{"compound": "Fe₃Rh₃AsP₂", "space_group": "Pm, monoclinic", "method": "DFT (PBE)", "DOS near E_F (about ±0.2 eV) [states/eV per atom]": 0.689, "spin polarisation of the electronic states near the Fermi level [%]": -76.37, "highest spin moment of any atom [μB]": 2.419}
{"compound": "hcp Y", "space_group": "P6₃/mmc, hexagonal", "system": "+2.4% biaxial strain parallel to (0001), zero out-of-plane strain", "method": "DFT (PBEsol)", "DOS near E_F (about ±0.2 eV) [states/eV per atom]": 1.917, "average electron speed at the Fermi level [10⁵ m/s]": 2.705, "strain energy per atom [meV/atom]": 10.44, "average in-plane normal stress (+ tensile, − compressive) [GPa]": 2.259}
{"compound": "SrCeH6", "space_group": "R-3m", "system": "+2.25% shear strain between [0001] and [1-100]", "method": "DFT (PBEsol)", "remark": "doubtful", "DOS near E_F (about ±0.2 eV) [states/eV per atom]": 0.339, "spin polarisation of the electronic states near the Fermi level [%]": 58.02}
{"compound": "TaNb₄N₅", "space_group": "Amm2, orthorhombic", "method": "DFT (LDA)", "DOS near E_F (about ±0.2 eV) [states/eV per atom]": 0.114}
{"compound": "AuBe5-type ZrNi₅", "space_group": "F4̄3m, cubic", "system": "(111) in-plane biaxial strain of +1.2%", "method": "DFT (PBE)", "DOS near E_F (about ±0.2 eV) [states/eV per atom]": 1.183, "spin polarisation of the electronic states near the Fermi level [%]": -25.12, "highest spin moment of any atom [μB]": 0.291, "strain energy per atom [meV/atom]": 3.442, "average in-plane normal stress (+ tensile, − compressive) [GPa]": 3.741}
{"compound": "B1 AgF", "method": "DFT (PBE)", "remark": "doubtful", "DOS near E_F (about ±0.2 eV) [states/eV per atom]": 0.138}
{"compound": "SnGeS₂Te₂", "space_group": "Pm, monoclinic", "system": "1.5 GPa", "method": "PBE+D3(BJ)", "DOS near E_F (about ±0.2 eV) [states/eV per atom]": 0.418}
{"compound": "AlB₃P₄", "space_group": "Imm2, orthorhombic", "method": "DFT (LDA)", "remark": "doubtful", "DOS near E_F (about ±0.2 eV) [states/eV per atom]": 0.043}
{"compound": "ScBP₂", "space_group": "C2/m, monoclinic", "system": "lattice parameters set to AlBP₂ values", "method": "DFT (PBE)", "DOS near E_F (about ±0.2 eV) [states/eV per atom]": 0.316}
{"compound": "TiNiGe₂", "space_group": "Pmn2₁, orthorhombic", "system": "(001) in-plane biaxial strain of -2.25%", "method": "SCAN", "DOS near E_F (about ±0.2 eV) [states/eV per atom]": 0.427}
{"compound": "ZrNbN₂", "space_group": "P6̄m2, hexagonal", "method": "DFT (PBE)", "DOS near E_F (about ±0.2 eV) [states/eV per atom]": 0.394, "average electron speed at the Fermi level [10⁵ m/s]": 4.170}
{"compound": "VC", "space_group": "Fm3̄m, cubic", "system": "lattice parameters set to TaC values", "method": "vdW-DF-cx", "DOS near E_F (about ±0.2 eV) [states/eV per atom]": 0.794, "average electron speed at the Fermi level [10⁵ m/s]": 3.572, "VRH shear modulus G [GPa]": 106.5, "Young's modulus E in the Hill approximation [GPa]": 239.1, "single-crystal elastic constant C11 [GPa]": 201.1, "single-crystal elastic constant C12 [GPa]": 57.61, "experiment": "unstrained VC (cubic, Fm-3m): Young's modulus 430 GPa"}
{"compound": "Pb2RuSnO6", "space_group": "P4/mmm", "method": "PW91", "DOS near E_F (about ±0.2 eV) [states/eV per atom]": 0.335, "spin polarisation of the electronic states near the Fermi level [%]": 5.79, "highest spin moment of any atom [μB]": 0.867}
{"compound": "TiCuAl₂", "space_group": "P4/mmm, tetragonal", "system": "lattice parameters set to CoCuAl₂ values", "method": "DFT (LDA)", "DOS near E_F (about ±0.2 eV) [states/eV per atom]": 0.403, "average electron speed at the Fermi level [10⁵ m/s]": 5.170}
{"compound": "HfSi₃C₂Ge₂", "space_group": "Cm, monoclinic", "method": "DFT (LDA)", "DOS near E_F (about ±0.2 eV) [states/eV per atom]": 0.128}
{"compound": "cubic ZrN", "method": "DFT (PBE)", "DOS near E_F (about ±0.2 eV) [states/eV per atom]": 0.339, "average electron speed at the Fermi level [10⁵ m/s]": 10.06, "VRH shear modulus G [GPa]": 150.8, "Young's modulus E in the Hill approximation [GPa]": 376.7, "single-crystal elastic constant C11 [GPa]": 533.8, "single-crystal elastic constant C12 [GPa]": 108.4, "experiment": "shear modulus 157 GPa (cubic rocksalt), Young's modulus 510 GPa (fcc), C11 471 GPa (rock salt), C12 88 GPa (rock salt)"}
{"compound": "ScVSi2", "space_group": "Pmc21", "method": "WC", "DOS near E_F (about ±0.2 eV) [states/eV per atom]": 0.352}
{"compound": "ZnGeN₂", "space_group": "P6̄m2, hexagonal", "method": "DFT (LDA)", "DOS near E_F (about ±0.2 eV) [states/eV per atom]": 0.332, "average electron speed at the Fermi level [10⁵ m/s]": 3.649}
{"compound": "PdTe2", "space_group": "P-3m1", "system": "+2% biaxial strain in the (0001) plane", "method": "DFT (r2SCAN)", "DOS near E_F (about ±0.2 eV) [states/eV per atom]": 0.487}
{"compound": "TaNbW4", "space_group": "F-43m", "method": "LDA (VWN)", "DOS near E_F (about ±0.2 eV) [states/eV per atom]": 1.066}
{"compound": "LaFeO₃", "space_group": "R3̄c, rhombohedral", "system": "4 GPa", "method": "SCAN", "DOS near E_F (about ±0.2 eV) [states/eV per atom]": 0.325, "spin polarisation of the electronic states near the Fermi level [%]": -36.48, "highest spin moment of any atom [μB]": 3.538, "experiment": "LaFeO3 (Pnma) at ambient pressure: ordered moment 4.6 μB (for Fe)"}
{"compound": "TaNbN₂", "space_group": "P6̄m2, hexagonal", "system": "(0001) in-plane biaxial strain of +1.5%", "method": "DFT (PBEsol)", "DOS near E_F (about ±0.2 eV) [states/eV per atom]": 0.204, "average electron speed at the Fermi level [10⁵ m/s]": 4.806, "strain energy per atom [meV/atom]": 10.98, "average in-plane normal stress (+ tensile, − compressive) [GPa]": 11.01}
{"compound": "FeCl₂", "space_group": "R3̄m, rhombohedral", "system": "(0001) in-plane biaxial strain of -0.75%", "method": "DFT (PBEsol)", "DOS near E_F (about ±0.2 eV) [states/eV per atom]": 0.734, "average electron speed at the Fermi level [10⁵ m/s]": 1.652, "spin polarisation of the electronic states near the Fermi level [%]": -100, "highest spin moment of any atom [μB]": 3.420, "experiment": "unstrained FeCl2 (hexagonal, R-3m): ordered moment 4.4 μB (for Fe, neutron diffraction)"}
{"compound": "LaNbS₄", "space_group": "Cm, monoclinic", "system": "2 GPa", "method": "revTPSS", "DOS near E_F (about ±0.2 eV) [states/eV per atom]": 0.516}